Computed values

a-GeS2, reaction S-S + HCl → S-Cl + H-S of one molecule with one S-S bond, at one 2.06 Å bond picked for a low product, with the attacked S bonded to 1 S and 1 Ge, and the leaving S to 1 S and 1 Ge at an angle of 114° to the bond / rev-vdW-DF2 on r²SCAN+rVV10 geometries (remark: not checked against measurements; a learned potential made the glass) / energy of the pre-reaction complex relative to the gas-phase molecule and the bare glass: -0.47 eV
amorphous In-Ga-Zn oxide (In:Ga:Zn = 3:2:1), Ga atom (with a share of the trapped electrons; neighbours O at 1.88, 1.93 and 2.02 Å; nearest metal Zn at 2.65 Å; 1.6 Å from the defect) at an O vacancy (charge 0; the missing O was bonded to 1 In, 1 Ga and 1 Zn; nearest metals Zn at 1.6 Å, Ga at 1.6 Å, In at 2.2 Å, Ga at 3.2 Å and Ga at 3.7 Å) / HSE06 on r²SCAN geometries (remark: such values missed their lab check; a learned potential made the glass) / ⁷¹Ga C_Q: 18.3 MHz / asymmetry parameter of the nuclear quadrupole interaction: 0.73
H-terminated 4H-SiC(0001) with one H bonded to every topmost Si, recoil ejection of C from the surface, recoil of an C lying 2.10 Å below the topmost atom (4 C-Si bonds to the surface) at 25° to the outward normal, random open azimuth, 0.98 nm² supercell at 0 K / r2SCAN meta-GGA / average C-Si bond length to the surface before the kick: 1.88 Å
bare amorphous Al2O3, Ru atom (bonded to 10 C, and to Al of the surface) of intact adsorbed RuCp2, coverage 0.90 per nm² / PBEsol ΔSCF on r²SCAN+rVV10 geometries (remark: not checked against measurements; one small patch, and a learned potential made the glass; a bond of the surface opens; less sure for a transition metal in a compound) / core-level Ru 3d5/2 binding-energy shift (relative to Ru bonded to 10 C in gaseous RuCp2): 2.10 eV
diamond(100)-(2×1) with 1 H per dimer carbon (2 per dimer), etch step (*C)2(*CH)CH + HCl(g) → (*C)2CHCl + *CH2 (HCl breaking the C-C dimer bond), 1.01 nm² slab model / r²SCAN+rVV10 (remark: its k-points omit Γ, so the gap may be too wide) / highest occupied level of the slab relative to the vacuum level before reaction: -4.66 eV / lowest unoccupied level of the slab relative to the vacuum level before reaction: -0.30 eV
hydrogenated amorphous silicon, with 10% H (modelled as H12Si108), reaction Si-Si + H2S → Si-SH + H-Si of one molecule with one Si-Si bond, at one 2.36 Å bond picked as typical, with the attacked Si bonded to 4 Si, and the leaving Si to 4 Si at angles of 88°, 102° and 111° to the bond / transition-state theory on r²SCAN+rVV10 (remark: not checked against measurements; a learned potential made the glass; other bonds change too; some cells of the glass have a lower form; no tunnelling or back reaction) / log₁₀ k_eff (effective rate per bond in s⁻¹, equilibrium with 1 bar gas, 400 °C): -15.9 / log₁₀ k_eff (effective rate per bond in s⁻¹, equilibrium with 1 bar gas, 900 °C): -6.8
Mn substituting for Ti at the coincidence interface of C54 TiSi2(001) with Si-terminated 3C-SiC(111), one solute atom per 0.59 nm², matched at 3:7 surface cells, rotated by 10.7°, SiC strained by 1.6% and 1%, with a the shortest axis and c the longest / DFT (PBEsol) (remark: the same calculation in r2SCAN missed its lab check; an idealized interface, with no sites tried inside the SiC; includes a transfer of charge that parted faces wouldn't have) / Rice-Wang change in work of separation per solute atom, solute on the SiC fracture surface (negative if embrittling): 1.98 eV
tetragonal SrTiO3 [#140], iridium at the titanium position, charge +1, spin 1, about C1 symmetry, nucleus: Ti with 6 O at 1.86 to 2.11 Å, 3.99 Å from the atom with the most spin, mean of 2 alike / r²SCAN on HSE06 geometries (remark: hardly checked against measurements for such a metal; some of the distortion may be the host's own; in a test radical the isotropic part was over 25% off the all-electron value) / A_iso(⁴⁷Ti): 0.83 MHz / ⁴⁷Ti anisotropic hyperfine coupling b (A∥ = a + 2b): -0.04 MHz
VN [P-6m2], Cl trapped at a vacancy of V / PBEsol on rescaled r²SCAN geometries (remark: not checked against measurements; the lowest interstitial has a host atom off its site, which may take a high barrier to reach; in the undisturbed crystal it would dissolve less, bind to vacancies much more strongly and perhaps move faster; the small cell strains the interstitial, raising its energy) / log10 of the vacancy-to-host-atom ratio at which half of the chlorine is trapped at 100 °C: -55.2 / log10 of the vacancy-to-host-atom ratio at which half of the chlorine is trapped at 400 °C: -31.0 / log10 of the vacancy-to-host-atom ratio at which half of the chlorine is trapped at 800 °C: -19.7
reaction cyclo[CCCHCHCH]* → CCHCHCHC* on Al/Cu-terminated θ-CuAl2(101) / RPBE//rev-vdW-DF2 / barrier height from the adsorbed reactant to the transition state: 1.45 eV
gaseous Co(EtCp)F, name: (ethylcyclopentadienyl)fluorocobalt / r²SCAN-D4//ωB97X-D3(BJ) (remark: not checked against measurements) / vertical ionization energy: 8.07 eV / vertical first electron affinity: 1.20 eV / adiabatic electron affinity (AEA): 1.31 eV / vertical electron detachment energy of the anion: 1.37 eV
InGaZnO4 [#10], magnesium at the zinc position paired with tungsten at the indium position, Ga and Zn ordered in rows, charge +2, spin 1/2, on the In site with 6 O at a mean 2.19 Å, about C1 symmetry, nucleus: Ga with 5 O at 1.85 to 2.11 Å, 3.63 Å from the atom with the most spin / DD-PBE0 on HSE06 geometries (remark: sensitive to the k-mesh) / ⁶⁹Ga nuclear quadrupole coupling eQV_zz/h: 22.1 MHz / N↑ − N↓ in the atom's Voronoi cell: 0.003 electrons